Calculated properties

At the DD-PBE0 on HSE06 geometries level, the Al_Hf–Li_i pair in monoclinic HfO2 (charge +1, spin 1/2, about C1 symmetry, nucleus: Hf with 7 O at 2.06 to 2.21 Å, 3.19 Å from the atom with the most spin) (remark: the isotropic part lacks core polarization) shows an isotropic ¹⁷⁷Hf hyperfine coupling a of -8.08 MHz and an axial ¹⁷⁷Hf hyperfine coupling b (A∥ = a + 2b) of -0.39 MHz.